compound & case & theory & remark & result \\
\hline
amorphous In-Ga-Zn-O (In:Ga:Zn = 1:3:2) & In atom (neighbours O at 2.06, 2.06, 2.07, 2.23 and 2.38 Å; nearest metal Ga at 3.05 Å; 3.43 Å from the defect) at an O vacancy (charge +1; the missing O was bonded to 1 In, 1 Ga and 1 Zn; nearest metals Ga at 1.7 Å, Zn at 2.0 Å, In at 2.5 Å, Ga at 3.1 Å and In at 3.4 Å) & HSE06 on r2SCAN geometries & not checked against measurements; a learned potential made the glass; this method's Ga and In couplings were 30 to 70% too small in two measured radicals; the isotropic part lacks core polarization; this form is never the stable one in HSE06 & isotropic hyperfine parameter a for In-115 -20.7 MHz; A$_{min}$(¹¹⁵In) (hyperfine principal value of smallest magnitude) -18.6 MHz; second-strongest principal hyperfine coupling to the indium-115 nucleus -21.4 MHz; principal ¹¹⁵In hyperfine coupling constant of greatest magnitude -22.0 MHz \\
amorphous In-Ga-Zn-O (In:Ga:Zn = 3:1:1) & In atom (neighbours O at 2.10, 2.11, 2.19, 2.21, 2.22 and 2.33 Å; nearest metal In at 3.00 Å; 3.0 Å from the defect) at interstitial H (charge 0; as H on metal; nearest metals Zn at 1.7 Å, Zn at 2.0 Å, In at 2.9 Å, In at 3.0 Å and In at 3.2 Å) & HSE06 on r2SCAN geometries & a learned potential made the glass; the structure isn't a minimum in HSE06; this method's Ga and In couplings were 30 to 70% too small in two measured radicals; the isotropic part lacks core polarization; this form is never the stable one in HSE06 & isotropic hyperfine parameter a for In-115 -52.6 MHz; A$_{min}$(¹¹⁵In) (hyperfine principal value of smallest magnitude) -51.7 MHz; second-strongest principal hyperfine coupling to the indium-115 nucleus -52.3 MHz; principal ¹¹⁵In hyperfine coupling constant of greatest magnitude -53.6 MHz \\
amorphous InGaZnO$_4$ quenched at 270 K/ps & metal with the most spin at an O vacancy holding one H (charge 0; with one electron trapped on metals) & LAK on r2SCAN geometries & not checked against measurements; a learned potential made the glass; the isotropic part lacks core polarization; such forms are almost never the stable ones; some sites may ionize in a larger cell; some sites aren't minima in HSE06 & isotropic ¹¹⁵In hyperfine coupling (mean over 8 sites where that is In) 5388 MHz; minimum isotropic ¹¹⁵In hyperfine coupling constant among 8 sites where that atom is In 3195 MHz; isotropic hyperfine coupling constant (hfcc) of indium-115, maximum for the 8 sites in which that atom is indium 7379 MHz; scatter (1σ) of the isotropic ¹¹⁵In hyperfine coupling (over 8 sites where that is In) 1380 MHz; isotropic ¹¹⁵In hyperfine coupling (mean over the 3 sites where it's bonded to 3 O) 5351 MHz; isotropic ¹¹⁵In hyperfine coupling (mean over the 3 sites where it's bonded to 4 O) 6512 MHz \\
amorphous InGaO_x (In/Ga = 2/1) & In atom (neighbours O at 2.06, 2.09, 2.17, 2.17 and 2.46 Å; nearest metal Ga at 3.11 Å; 3.68 Å from the defect) at an O vacancy holding one H (charge 0; as H on metal; the missing O was bonded to 2 In and 1 Ga; nearest metals In at 1.9 Å, In at 2.0 Å, Ga at 2.7 Å, In at 3.4 Å and In at 3.6 Å) & LAK on r2SCAN geometries & not checked against measurements; a learned potential made the glass; it may ionize in a larger cell; the isotropic part lacks core polarization; this form is never the stable one in HSE06 & isotropic hyperfine parameter a for In-115 151 MHz; A$_{min}$(¹¹⁵In) (hyperfine principal value of smallest magnitude) 125 MHz; second-strongest principal hyperfine coupling to the indium-115 nucleus 131 MHz; principal ¹¹⁵In hyperfine coupling constant of greatest magnitude 196 MHz \\
amorphous InGaO_x (In/Ga = 1/5) & In atom (neighbours O at 2.09, 2.11, 2.17, 2.18 and 2.24 Å; nearest metal Ga at 3.10 Å; 2.15 Å from the defect) at an O vacancy (charge +1; the missing O was bonded to 1 In and 2 Ga; nearest metals Ga at 1.8 Å, Ga at 2.0 Å, In at 2.1 Å, Ga at 3.6 Å and Ga at 3.6 Å) & HSE06 on r2SCAN geometries & not checked against measurements; a learned potential made the glass; this method's Ga and In couplings were 30 to 70% too small in two measured radicals; the isotropic part lacks core polarization; this form is never the stable one in HSE06 & isotropic hyperfine parameter a for In-115 558 MHz; A$_{min}$(¹¹⁵In) (hyperfine principal value of smallest magnitude) 531 MHz; second-strongest principal hyperfine coupling to the indium-115 nucleus 534 MHz; principal ¹¹⁵In hyperfine coupling constant of greatest magnitude 608 MHz \\
amorphous InZnO_x (In/Zn = 2/1) & In atom (neighbours O at 2.11, 2.14 and 2.19 Å; H at 1.91 Å; nearest metal Zn at 3.06 Å; 1.91 Å from the defect) with the most spin in its sphere at an O vacancy holding one H (charge 0; as H on metal; the missing O was bonded to 3 In; nearest metals In at 2.0 Å, In at 2.0 Å, In at 2.7 Å, In at 3.4 Å and In at 3.5 Å) & LAK on r2SCAN geometries & not checked against measurements; a learned potential made the glass; it may ionize in a larger cell; the isotropic part lacks core polarization; this form is never the stable one in HSE06 & isotropic hyperfine parameter a for In-115 2535 MHz; A$_{min}$(¹¹⁵In) (hyperfine principal value of smallest magnitude) 2443 MHz; second-strongest principal hyperfine coupling to the indium-115 nucleus 2447 MHz; principal ¹¹⁵In hyperfine coupling constant of greatest magnitude 2716 MHz \\
amorphous In-Ga-Zn-O (In:Ga:Zn = 3:1:2) & In atom (neighbours O at 2.11, 2.12, 2.13, 2.19, 2.24 and 2.31 Å; nearest metal Ga at 3.01 Å; 2.66 Å from the defect) at interstitial H (charge 0; as H on metal; nearest metals Zn at 1.7 Å, In at 2.6 Å, In at 2.7 Å, Zn at 3.0 Å and Ga at 3.0 Å) & LAK on r2SCAN geometries & a learned potential made the glass; the structure isn't a minimum in HSE06; the isotropic part lacks core polarization; this form is never the stable one in HSE06 & isotropic hyperfine parameter a for In-115 -47.7 MHz; A$_{min}$(¹¹⁵In) (hyperfine principal value of smallest magnitude) -45.1 MHz; second-strongest principal hyperfine coupling to the indium-115 nucleus -46.8 MHz; principal ¹¹⁵In hyperfine coupling constant of greatest magnitude -51.3 MHz \\
amorphous In-Ga-Zn oxide (In:Ga:Zn = 1:1:4) & In atom (neighbours O at 2.11, 2.11, 2.12, 2.14 and 2.17 Å; nearest metal In at 3.15 Å; 3.03 Å from the defect) at an O vacancy (charge +1; the missing O was bonded to 1 In and 2 Zn; nearest metals Zn at 1.8 Å, In at 1.9 Å, Zn at 1.9 Å, Zn at 2.9 Å and In at 3.0 Å) & LAK on r2SCAN geometries & not checked against measurements; a learned potential made the glass; the isotropic part lacks core polarization; this form is never the stable one in HSE06 & isotropic hyperfine parameter a for In-115 -23.1 MHz; A$_{min}$(¹¹⁵In) (hyperfine principal value of smallest magnitude) -22.3 MHz; second-strongest principal hyperfine coupling to the indium-115 nucleus -23.0 MHz; principal ¹¹⁵In hyperfine coupling constant of greatest magnitude -24.0 MHz \\